Computed values

* bare Cu(111), surface Cu atom (bonded to 9 Cu, and to O of the adsorbate; level with the adsorbate-free surface's top heavy atom; one of 2 alike) beside intact adsorbed W(CO)6, coverage 1.14 per nm²: r2SCAN+rVV10 (remark: at best metastable, as a reacted form is lower) shortest bond length Cu-Cu 2.48 Å, longest bond length Cu-Cu 2.56 Å, bond length Cu-O (to the adsorbate) 2.38 Å